First-principles data

ωB97X-D3(BJ) predicts that the gas-phase proton-transfer reaction Ti(OH)<sub>3</sub>F + H<sub>2</sub>O → Ti(OH)<sub>4</sub> + HF has a bond length r(Ti–F) (reactant 1, reacting bond) of 1.78 Å, a MBO of the reacting Ti–F bond in reactant 1 of 0.90, a Ti Hirshfeld charge (first reactant) of 0.73 e, a separation between the H and O atoms of the second reactant's reacting bond of 0.96 Å and a Mayer bond order (MBO) of the reactive H–O bond in the second reactant of 1.00.